Calculated properties

zinc-blende GaP (space group F-43m), Te on P's site next to interstitial H, charge 0, atom: P with 4 Ga at 2.34 to 2.36 Å, 2.9 Å from the defect by DFT-r2SCAN -> P Bader charge q (ground state) -0.80 e, shift in the QTAIM atomic charge of P from its value in the defect-free crystal 0.00 e
AlN(10$\bar{1}$0) surface passivated with one fluorine atom on every top-layer aluminum and one hydrogen atom on every top-layer nitrogen, etch step *Al + *NH2 + HCl(g) → *Al-Cl + NH3(g) (HCl turning NH2 into NH3; once the site has reacted with 1 HCl), 0.93 nm² supercell by HSE06-D3(BJ)//r2SCAN+rVV10 (remark: not checked against measurements; a higher saddle may lie on the way; includes the relief of any strain from the step before; the saddle covers only a later part of the step; the saddle covers only part of the step) -> reverse barrier from an intermediate 3.40 eV
aqueous-phase scission by H$_2$F$_3$⁻ of the Si–O linkage in the Si(OH)$_3$–OB(OH)$_3$⁻ cluster representing borosilicate glass, 3 additional explicit water molecules, 1 M etchant, associative mechanism by ωB97M-V/SMD//B3LYP-D4 (remark: this method missed its lab check; continuum solvation is poor at so high a charge) -> product-complex free energy at 25 °C, referenced to the free reactants -12.6 kJ/mol
diamond cubic Si (space group Fd$\bar{3}$m), complex formed by substitutional Ga and substitutional Au, net spin moment: 1 μB for charge -1, 0 μB for charge -2 by DD-r2SCAN (remark: such values missed their lab check) -> vertical defect-to-conduction-band transition energy, initial charge -2 0.18 eV, photon energy of vertical emission on hole capture at charge -2, if radiative 0.97 eV
Zn2SnO4 (P4122) with In on 3.12% of the Zn sites (7.7×10²⁰ cm⁻³), periodic array of neutral dopants, site beside 6 O, at the undoped r2SCAN lattice, site symmetry 2 by DFT-r2SCAN (remark: not checked against measurements; another form is close in energy, and other methods may prefer it) -> mean nearest-neighbour distance of indium 2.159 angstrom, shortest nearest-neighbour bond length at the indium atom 2.113 angstrom, length of the longest bond between indium and its nearest neighbours 2.213 angstrom, displacement of the In atom from its ideal lattice site 0.00 angstrom, mean NN distance d$_{NN}$ of the replaced atom (undoped host) 2.123 angstrom, average linear lattice strain if the cell were allowed to relax 0.305 %
the reaction Si2H6* → SiH3SiH2* + H* on Co/Si-terminated CoSi(100) precovered with 0.6 iPr-dad per nm², 1.56 nm² cell, iPr-dad: 1,4-diisopropyl-1,4-diazabutadiene by r2SCAN+rVV10//rev-vdW-DF2 (remark: the same calculation in rev-vdW-DF2 missed its lab check on clean surfaces' barriers; the slab's lower magnetic state isn't used) -> reverse reaction barrier with respect to separately adsorbed products 1.08 eV, transition-state energy referenced to the vapor-phase reactant -2.47 eV
hydroxylated monoclinic HfO$_2$($\bar{1}$11) surface (2.3 terminal OH/nm², 2.3 bridging OH/nm²), N atom (bonded to C and Mo; one of 2 alike) of intact adsorbed Mo(NtBu)2(NMe2)2, coverage 0.57 × 10¹⁴ cm⁻² by PBEsol ΔSCF on r2SCAN+rVV10 geometries (remark: not checked against measurements) -> core-level N 1s binding-energy shift (relative to N bonded to C and Mo in gaseous Mo(NtBu)2(NMe2)2) -0.02 eV
ruthenium silicide RuSi (space group Pm$\bar{3}$m), Mo dopant on a Ru site, Δμ$_i$ ≤ 0 and vacancy E$_f$ ≥ 0 as the only bounds on the rich limits, no limits from other compounds by PBEsol on r2SCAN geometries (remark: not checked against measurements; may not be converged with the cell's size) -> Mo impurity formation energy in the Ru-rich limit, referenced to bulk Mo 0.17 eV, Mo impurity formation energy in the Si-rich limit, referenced to bulk Mo -0.75 eV
indium zinc oxide (amorphous, 5 In per 1 Zn), In atom (bonded to 6 O; 3.06 Å from the defect) at interstitial H (charge +1; as a hydroxyl; nearest metals Zn at 2.5 Å, In at 2.6 Å, In at 2.7 Å, In at 2.9 Å and In at 3.1 Å) by LAK on r2SCAN geometries (remark: such values missed their lab check, which had only other elements; a learned potential made the glass) -> ¹¹⁵In quadrupolar coupling constant C_Q -141 MHz
gaseous SiF3(NH3), name: amminetrifluorosilicon by G0W0@ωB97X-D3(BJ)//ωB97X-D3(BJ) (remark: not checked against measurements) -> E$_B$ of occupied level 13 (numbered from the HOMO, degenerate levels grouped) 19.2 eV, E$_B$ of occupied level 14 (numbered from the HOMO, degenerate levels grouped) 29.7 eV, E$_B$ of occupied level 15 (numbered from the HOMO, degenerate levels grouped) 36.1 eV, E$_B$ of occupied level 16 (numbered from the HOMO, degenerate levels grouped) 37.0 eV
indium zinc oxide (amorphous, 1 In per 5 Zn), H atom (neighbours In at 1.81 Å (which has 4 O), In at 1.92 Å (5 O); nearest O at 2.75 and 2.85 Å) at an O vacancy holding one H (charge 0; as H on metal; the missing O was bonded to 3 In; nearest metals In at 2.1 Å, In at 2.2 Å, In at 2.8 Å, In at 3.5 Å and Zn at 3.6 Å) by DFT-r2SCAN (remark: a learned potential made the glass; it may ionize in a larger cell; this form is never the stable one in HSE06) -> s-channel spin population in the atom's projector augmented-wave sphere 0.011 electrons
SiO$_2$/Si(001) interface, Si atom (bonded to 1 S at 2.05 Å and 3 Si at 2.30 to 2.41 Å; bonded to the added S; 0.7 Å into the Si from the interface) at a Si dangling bond (backed by three Si, a model of the Pb1 centre) with added S (charge -1; at the interface) in a stack by DFT-HSE06 (remark: one small model of the interface) -> IAO partial charge on Si in the ground state 0.16 e
dissociation of adsorbed AlCl$_3$ into adsorbed AlCl$_2$ and Cl on AlCl-precovered Ir(111) (4.8 AlCl per nm²), 1.03 nm² surface supercell by r2SCAN+rVV10//rev-vdW-DF2 (remark: the same calculation in rev-vdW-DF2 missed its lab check on clean surfaces' barriers; an adsorbed state may be short-lived) -> activation energy from the adsorbed reactant 0.37 eV
clean W(110) dosed with 14.2 O atoms per nm², one impact of a neutral 15 eV Ar atom, incident along the normal, on a line that passes 1.43 Å from O 1.2 Å above the top and 1.75 Å from O 1.2 Å above the top, slab at 0 K, at the moment of the greatest force on the projectile by DFT-r2SCAN (remark: not checked against measurements; one trajectory, not a mean) -> potential energy change ΔE$_{pot}$ from the resting slab and far-off projectile 11.65 eV
initially bare Al(100), after adsorbing 3.1 S per nm², removal of one surface atom as Al(g), 1.27 nm² cell by r2SCAN+rVV10 (remark: not checked against measurements; a rebuilt layer, which a real surface needn't reach; an upper bound) -> E$_{rem}$, lowest value among the sites found, any ligands sourced from the surface 4.20 eV
gallium zinc oxide (amorphous, 2 Ga per 1 Zn), Ga atom (bonded to 4 O; 3.81 Å from the defect) at an O vacancy (charge 0; the missing O was bonded to 2 Ga and 1 Zn; nearest metals Zn at 1.3 Å, Ga at 1.6 Å, Ga at 2.8 Å, Ga at 3.2 Å and Ga at 3.5 Å) by LAK on r2SCAN geometries (remark: such values missed their lab check; a learned potential made the glass; includes a lasting rearrangement of the glass) -> ⁷¹Ga quadrupole coupling C_Q (eQV_zz/h) -20.0 MHz